Simulation summary

r2SCAN+rVV10 predicts that hexafluorobutadiene adsorbed on bare CoSi2(111), ending in a Si-Co-Si trilayer (non-dissociative adsorption, θ = 0.91 nm⁻²) (remark: not checked against measurements; at best metastable, as a reacted form is lower in r2SCAN+rVV10) has an adsorption energy (negative if bound) of -1.73 eV.
rev-vdW-DF2//r2SCAN+rVV10 gives NiCp2 adsorbed on Si(100)-(2×1), with one OH and one H on each dimer, and every OH on the same side of the row (non-dissociative adsorption, θ = 0.85 nm⁻²) (remark: not checked against measurements; at best metastable, as a reacted form is lower in r2SCAN+rVV10) an adsorption energy (negative if bound) of -0.54 eV.
ωB97M-V//r2SCAN+rVV10 predicts that CoCp2 adsorbed on bare AlN(10-10) (coverage 1.08 per nm², intact) (remark: not checked against measurements; partly dissociated, with a bond stretched by over 18%; a dense layer's value rather than a lone molecule's; at best metastable, as a reacted form is lower in r2SCAN+rVV10) has an adsorption energy (negative if bound) of -1.84 eV.
r2SCAN+rVV10 predicts that GaMe3 adsorbed on hydroxylated β-Ga2O3(010), with 5.8 terminal OH and 5.8 bridging OH per nm² (non-dissociative adsorption, θ = 0.73 nm⁻²) (remark: not checked against measurements) has an adsorption energy (negative if bound) of -1.11 eV.
RPBE//rev-vdW-DF2 gives adsorbed O2 on Si-terminated NbSi2(10-12) (remark: the same calculation in rev-vdW-DF2 missed its lab check; some starts fell apart, so it may be short-lived) an adsorption energy (negative if bound) of -1.97 eV and a formation energy (against H2O(g) and H2(g)) of 2.75 eV.
rev-vdW-DF2 gives Mo((CH3)3CN)2(N(CH3)2)2 adsorbed on Mo(110) precovered with 3.4 N(CH3)2 per nm² (periodic surface cell of 1.75 square nanometres) (remark: this method missed its lab check on clean surfaces) an adsorption energy (negative if bound) of -0.53 eV.
RPBE-D3//r2SCAN+rVV10 gives HF adsorbed on α-quartz SiO2(0001) with 9.7 F per nm² (coverage 0.70 per nm², intact) (remark: not checked against measurements) an adsorption energy (negative if bound) of -0.18 eV.
ωB97M-V//r2SCAN+rVV10 predicts that Si(OEt)4 adsorbed on β-Si3N4(0001) with 6.0 OH and 6.0 NH per nm² (non-dissociative adsorption, θ = 0.67 nm⁻²) (remark: not checked against measurements; the surface is metastable, as it has a lower form) has an adsorption energy (negative if bound) of -1.26 eV.
ωB97M-V//r2SCAN+rVV10 predicts that OH adsorbed on chlorinated rutile TiO2(110), with 2.6 terminal Cl and 2.6 bridging Cl per nm² (coverage 0.87 per nm², intact) (remark: not checked against measurements; depends on the slab's thickness; a bond of the surface opens) has an adsorption energy (negative if bound) of -2.18 eV.
ωB97M-V//r2SCAN+rVV10 predicts that SiMe3Cl adsorbed on diamond(100)-(2×1), with one H on each dimer atom (non-dissociative adsorption, θ = 0.99 nm⁻²) (remark: not checked against measurements) has an adsorption energy (negative if bound) of -0.43 eV.
optB88-vdW//rev-vdW-DF2 predicts that H2O adsorbed on Ru(0001) (remark: the same calculation in rev-vdW-DF2 missed its lab check) has an adsorption energy (negative if bound) of -0.61 eV.
ωB97M-V//r2SCAN+rVV10 gives aniline adsorbed on bare monoclinic HfO2(-111) (non-dissociative adsorption, θ = 0.76 nm⁻²) an adsorption energy (negative if bound) of -1.96 eV.
rev-vdW-DF2//r2SCAN+rVV10 predicts that H adsorption on bare α-Al2O3(1-102) (coverage of 0.82 nm⁻²) (remark: not checked against measurements) has an adsorption energy (negative if bound) of -0.93 eV and an adsorption energy (against half a free H2 molecule) of 1.50 eV.
rev-vdW-DF2 gives SiBr3N(CH3)2 adsorbed on the Si-terminated (10-11) surface of hexagonal MoSi2 (remark: this method missed its lab check) an adsorption energy (negative if bound) of -0.73 eV and a formation energy (against CH4(g), NH3(g), SiH4(g), HBr(g) and H2(g)) of -1.68 eV.
r2SCAN+rVV10 gives tBuNH2 adsorbed on bare Ir(111) (coverage 0.98 per nm², intact) (remark: this method missed its lab check) an adsorption energy (negative if bound) of -1.74 eV.
r2SCAN+rVV10 predicts that SiH(NMe2)3 adsorbed on bare Ge(100), with buckled dimers (p(2×2)) (non-dissociative adsorption, θ = 0.78 nm⁻²) (remark: this method missed its lab check) has an adsorption energy (negative if bound) of -1.58 eV.
optB88-vdW predicts that CH2F2/C54-TiSi2(001), clean surface (non-dissociative adsorption, θ = 0.64 nm⁻²) (remark: not checked against measurements; the thin slab distorts; the surface is metastable, as it has a lower form) has an adsorption energy (negative if bound) of -0.58 eV.
rev-vdW-DF2//r2SCAN+rVV10 gives SiH3(NMe2) adsorbed on Si0.5Ge0.5(100), with OH on each dimer's Si and H on its Ge, on alternate sides of the row (non-dissociative adsorption, θ = 0.82 nm⁻²) (remark: not checked against measurements; one random arrangement of the alloy) an adsorption energy (negative if bound) of -0.67 eV.
vdW-DF2 predicts that NH/W(110), clean surface (non-dissociative adsorption, θ = 0.88 nm⁻²) (remark: the same calculation in r2SCAN+rVV10 missed its lab check) has an adsorption energy (negative if bound) of -5.49 eV.
optB88-vdW//rev-vdW-DF2 gives Al(CH3CH(CH2)CH3)2F adsorbed on Al/Ni-terminated NiAl(110) (remark: the same calculation in rev-vdW-DF2 missed its lab check) an adsorption energy (negative if bound) of -1.87 eV and a formation energy (against Al(s), CH4(g), HF(g) and H2(g)) of 1.66 eV.
RPBE-D3//r2SCAN+rVV10 gives EtSH adsorbed on bare In0.5Ga0.5As(110) (coverage 0.69 per nm², intact) (remark: the same calculation in r2SCAN+rVV10 missed its lab check; the alloy is an ordered stand-in) an adsorption energy (negative if bound) of -0.85 eV.
optB88-vdW//rev-vdW-DF2 predicts that Al(N(CH3)2)2I adsorbed on Al-terminated θ-CuAl2(001) (remark: the same calculation in rev-vdW-DF2 missed its lab check) has an adsorption energy (negative if bound) of -2.95 eV and a formation energy (against Al(s), CH4(g), NH3(g), HI(g) and H2(g)) of -0.95 eV.
RPBE-D3//r2SCAN+rVV10 predicts that CF2 on unpassivated hexagonal La2O3(0001) (non-dissociative adsorption, θ = 0.83 nm⁻²) (remark: not checked against measurements; at best metastable, as a reacted form is lower in r2SCAN+rVV10) has an adsorption energy (negative if bound) of -1.36 eV.
r2SCAN+rVV10//rev-vdW-DF2 gives N2H4 adsorbed on Rh(111) (remark: the same calculation in rev-vdW-DF2 missed its lab check; the slab's lower magnetic state isn't used) an adsorption energy (negative if bound) of -1.76 eV and a formation energy (against NH3(g) and H2(g)) of 0.29 eV.